Computed values

A Cl atom (bonded to B; one of 2 alike) of intact adsorbed BCl3 on β-Si₃N₄(0001) slab terminated by 6.0 OH and 6.0 NH per square nanometer of surface (surface concentration Γ = 0.67 nm⁻²) was studied in r²SCAN ΔSCF on r²SCAN+rVV10 geometries (remark: its lab check passed, but had no case like this; the surface is metastable, as it has a lower form; a bond of the surface opens), where its binding energy E_b of the chlorine 2p3/2 level with respect to the vacuum level of the surface without adsorbates (calibrated to one measured line) equals 204.15 eV.
Within PBEsol ΔSCF on r²SCAN geometries, Ga on Si's site next to interstitial Li in α-quartz SiO2 (space group P3221) (charge 0, atom: Li with 4 O at 1.91 to 2.00 Å and 1 Si at 2.61 Å, part of the defect) (remark: such values missed their lab check, which had only other elements) is found to have a Li 1s core-level binding energy shift relative to interstitial Li in charge state +1 of -1.57 eV.
PtSSe(Se-Pt-S)/PtS₂ in AbC CbA stacking, PtSSe on top and its atoms listed from the bottom (stacking sequence read from the bottom up, capital letters denote anions, lattice-matched by strain) was studied in optB86b-vdW (remark: not checked against measurements; sensitive to the choice of valence shells), where its stacking energy ΔE_stack relative to the AbC AcB registry equals 112.62 meV per unit cell and its interlayer gap Δz between the interfacial atomic planes equals 3.706 Å.
Within HSE06 on r²SCAN geometries, an O atom (bonded to 3 Ga; 3.78 Å from the defect) at an O vacancy holding two H (charge +2; as one H on metal and a hydroxyl; the missing O was bonded to 3 Ga; nearest metals Ga at 1.9 Å, Ga at 2.2 Å, Ga at 2.3 Å, In at 3.5 Å and Ga at 3.7 Å) in amorphous In-Ga oxide (In:Ga = 1:5) (remark: such values missed their lab check; a learned potential made the glass) is found to have a ¹⁷O quadrupole coupling constant (C_Q) of 6.25 MHz.
The reaction Al(CO)* + CO(g) → Al(CO)2* at a top Al atom (originally bonded to 5 F) on amorphous AlF3 (1.39 nm² cell) was studied in rev-vdW-DF2//r²SCAN+rVV10 (remark: not checked against measurements; a state may be metastable; one site of one small amorphous model), where its energy change on ligand uptake equals 0.23 eV.
An O atom (bonded to 3 In and 1 Ga; 3.15 Å from the defect) at interstitial H (charge -1; as a hydroxyl; nearest metals In at 2.6 Å, In at 2.6 Å, In at 2.8 Å, In at 2.9 Å and Zn at 2.9 Å) in amorphous In-Ga-Zn oxide (In:Ga:Zn = 10:1:1) was studied in LAK on r²SCAN geometries (remark: such values missed their lab check; a learned potential made the glass; metals trap two of the electrons, and in HSE06 such forms are almost never as stable as charge +1; includes a lasting rearrangement of the glass), where its ¹⁷O quadrupole coupling constant (C_Q) equals -2.94 MHz.
Within optB88-vdW//rev-vdW-DF2, HCHO/Rh(111) with 1.9 EtCp nm⁻² preadsorbed (periodic surface cell of 1.57 square nanometres) (remark: the same calculation in rev-vdW-DF2 missed its lab check on clean surfaces) is found to have an adsorption energy (negative values indicate binding) of -1.05 eV.
W replacing Al in AlN (charge +1, spin 1, about C3v symmetry, nucleus: Al with 4 N at 1.87 to 1.90 Å, 3.19 Å from the atom with the most spin, mean of 6 alike) was studied in DD-PBE0 on HSE06 geometries (remark: the isotropic part lacks core polarization), where its ²⁷Al isotropic hyperfine coupling constant equals 10.0 MHz and its ²⁷Al anisotropic hyperfine constant b (A∥ = a + 2b) equals 0.98 MHz.